Computed values

* LiAgCu (Imm2): DFT-LDA heat of formation -0.1 eV/atom
* TaPd2Pt (P4/mmm): revTPSS heat of formation -0.4 eV/atom
* Ag1 Cs1 F6 Pb1 (P312, No. 149): AM05 heat of formation -2.0 eV/atom
* Rb2Li4PSb (Pmm2): PET-MAD-S 1.6 (machine-learned potential) heat of formation -0.7 eV/atom
* Pd1 Si2 Y3 Zn3 (P-62m, No. 189): r2SCAN+rVV10 (remark: doubtful: it includes the strain energy of another functional's geometry) heat of formation -0.8 eV/atom
* Cl6 Cs1 In1 K1 Lu1 (R3, No. 146): PET-MAD-S 1.6 (machine-learned potential) heat of formation -2.2 eV/atom
* Cu1 Pd1 Sn2 (Fm-3m, No. 225): r2SCAN meta-GGA heat of formation 0.0 eV/atom
* Pd2 V1 Zn1 (P4/mmm, No. 123): HSE06 hybrid DFT heat of formation -0.4 eV/atom
* MgTlBi (F-43m): PET-OMat-S (machine-learned potential) heat of formation -0.1 eV/atom
* Ge2 Hf1 Si2 Ti1 (C2, No. 5): PET-OMAD-S (machine-learned potential) heat of formation -0.5 eV/atom
* CaAg3Ga2 (P6/mmm): HSE06 hybrid DFT (remark: doubtful: it includes the strain energy of another functional's geometry) heat of formation -0.2 eV/atom
* Hf2 O7 Sc2 (C2/m, No. 12): r2SCAN+D3(BJ)-ATM heat of formation -3.7 eV/atom